Simulation summary

1. clean Mo(110) surface, C atom (in CH3; bonded to 3 H, and to 3 Mo of the surface) of reacted HfCp2Me2 (split into C11H13Hf (on Mo) and CH3 (on Mo)), adsorbed at a surface density of 0.89 × 10¹⁴ per cm²: RPBE ΔSCF on r2SCAN+rVV10 geometries (remark: its lab check passed, but had no case like this; other products may be lower) C 1s binding energy (referenced to the Fermi level, calibrated to one measured line) 284.34 eV
2. junction of two bcc W(001) electrodes separated by F at 8.3 atoms per nm², stack given from the bottom upwards, close-packed rows aligned: DFT (r2SCAN) (remark: an idealized interface) fluorine net Bader charge per unit area -6.1 e/nm²
3. zincblende GaAs, substitutional iodine on the arsenic site, charge state +2, free-carrier scattering neglected, defect concentration 1 × 10²⁰ cm⁻³: r2SCAN + T-matrix and Boltzmann transport (remark: this method missed its lab check on dopants that give free carriers; the defect's scattering is probably a little low) κ_L reduction at 300 K 45 %, 300 K thermal resistivity rise due to defects 19 m K/kW
4. gas-phase dissociative ionization e⁻ + Si(iBu)Cl2 → SiCl2⁺ + iBu + 2 e⁻: CCSD(T)//ωB97X-D3(BJ) (remark: not checked against measurements) thermodynamic threshold (T = 0 K) 11.56 eV
5. gaseous SiH2(OH2), name: aquadihydridosilicon: ωB97M-V//ωB97X-D3(BJ) (remark: not checked against measurements) vertical ionization potential 8.11 eV, adiabatic ionization potential 7.39 eV, adiabatic electron affinity (optimised anion fragmented but still loosely held together) 0.82 eV, vertical detachment energy of the anion (weakly bound fragments) 1.42 eV
6. one Al atom on a free-standing trigonal-prismatic (1H) WS2 monolayer with two adjacent S top-bottom pairs missing: HSE06+rVV10 on r2SCAN+rVV10 geometries (remark: not checked against measurements; leaving the opening costs more) ΔE‡ for passage through the sheet, relative to the landing site 1.75 eV
7. a free-standing (100) film of 6 cation layers cut from polar orthorhombic (Pca21) Hf0.5Zr0.5O2, polar axis c, Hf and Zr in alternate planes, 1×2 cell, bare, doped with 1 Ge for Hf per 51 Å² cell, dopants in the outermost cation layer at the face with the lower vacuum level before doping: LDA on r2SCAN+rVV10 geometries (remark: the same calculation in r2SCAN+rVV10 missed its lab check; the doped film is only metastable; includes the doped film's leaving its phase with the dopants in the middle) segregation energy from the film's middle (negative if favorable) -0.411 eV per Ge
8. O vacancy with 2 N in place of 2 O beside it near the interface of amorphous Al2O3 on amorphous InGaZnO4, z = 0.7 Å into amorphous InGaZnO4, with z = 0 at interface 2: DFT (r2SCAN) (remark: one site in one model; one charge is only metastable; the glass itself may hold the carrier; includes a wider rearrangement of the stack; an unsure charge correction; the same calculation in HSE06 missed its lab check) thermodynamic transition level ε(+3/+2) relative to the valence band maximum of amorphous InGaZnO4 1.58 eV
9. Si(111) surface covered with adsorbed hydrogen, neutral C atom on Si's site, slab model with a 1.15 nm² lateral cell: RPBE//r2SCAN+rVV10 (remark: r2SCAN+rVV10 missed its lab check) segregation energy from the eighth atomic layer to the top atomic layer (negative if favourable) -0.96 eV, segregation energy from the eighth atomic layer to the second atomic layer (negative if favourable) -0.60 eV, segregation energy from the eighth atomic layer to the third atomic layer (negative if favourable) -0.26 eV, segregation energy from the eighth atomic layer to the fourth atomic layer (negative if favourable) -0.07 eV
10. gas-phase reaction B(OEt)3 → BH(OEt)2 + MeCHO: CCSD(T)//PBE0-D3(BJ) (remark: not checked against measurements) reaction enthalpy at 298 K 187.1 kJ/mol
11. diamond cubic Si (#227), complex of interstitial carbon and a substitutional gallium impurity, charge -1, Cs symmetry, local vibrational mode: the highest of 3: DFT (r2SCAN) harmonic isotopic shift Δν relative to ¹²C on ¹³C labeling of the defect's C atom -34.8 1/cm
12. amorphous In-Ga-Zn-O (In:Ga:Zn = 5:1:3), O atom (bonded to 2 In and 2 Zn at 1.98 to 2.25 Å), defect-free, melt-quenched sample 2: DFT (r2SCAN) (remark: such values missed their lab check; a learned potential made the glass; the sign means little, as η is near 1) NQCC C_Q for ¹⁷O -2.50 MHz, electric field gradient asymmetry parameter 0.91
13. Si(NH2)3-NHSiH3 + N(CH3)4⁺/OH⁻ reaction in water (Si–N cleavage, silicon nitride cluster model), 3 additional explicit water molecules, 1 M preassociated etchant, associative pathway: PBE0-D3(BJ)/SMD//B3LYP-D4 (remark: this method missed its lab check) Gibbs free energy of the reactant complex relative to the separated reactants at 25 °C 19.4 kJ/mol, ΔG‡(TS1) vs. separated reactants (Si–O formation, 25 °C) 71.4 kJ/mol, Gibbs free energy at 25 °C of adduct intermediate Int1 referenced to the infinitely separated reactants 31.6 kJ/mol, Gibbs free energy of the second transition state (H transfer) relative to the separated reactants at 25 °C 31.5 kJ/mol, second-intermediate free energy referenced to the free reactants (adduct, 25 °C) 15.8 kJ/mol, free energy of adduct intermediate IM3 with respect to the isolated reactants at 25 °C 63.1 kJ/mol
14. amorphous In-Ga-Zn-O (In:Ga:Zn = 1:2:1), In atom (bonded to 6 O at 2.09 to 2.28 Å), defect-free, melt-quenched sample 3: r2SCAN with semicore states (remark: such values missed their lab check, which had only other elements; a learned potential made the glass) C_Q (e²qQ/h) of ¹¹⁵In 147 MHz
15. gaseous ZrF4(NHMe2): PBE0-D3(BJ) electric dipole moment 5.42 D, HOMO eigenvalue -8.87 eV, computed energy difference between the LUMO and the HOMO 8.27 eV, E_ZPE 272.9 kJ/mol, S⦵(298 K) 440 J/(mol K), calculated harmonic wavenumber of the strongest IR absorption band 643 1/cm
16. molybdenite (MoS2) (#194), substitutional magnesium on the molybdenum site: hybrid DFT (HSE06) (0/1-) thermodynamic transition level above the valence band edge 0.20 eV, (0/1-) thermodynamic transition level below the conduction band edge 1.25 eV